DFT results

[r²SCAN] Ni2FePdO6 (R3, #146): magnetic moment = 0.0 μB/atom
[r²SCAN] CaBiCr2O8 (I-4m2, #119): magnetic moment = 0.1 μB/atom
[r²SCAN] Bi3IrO7 (Cmcm, #63): magnetic moment = 0.1 μB/atom
[r²SCAN] NbMnP (Pnma, #62): magnetic moment = 0.0 μB/atom
[r²SCAN+rVV10] Cu2NbSe4 (P-42m, #111): magnetic moment = 0.1 μB/atom
[r²SCAN+U] Mn2CrO5 (P2/c): magnetic moment = 1.2 μB/atom
[r²SCAN+U] BaFe3(PO4)3 (Imma, #74): magnetic moment = 0.2 μB/atom
[r²SCAN+U] VO2 (P4/ncc): magnetic moment = 0.0 μB/atom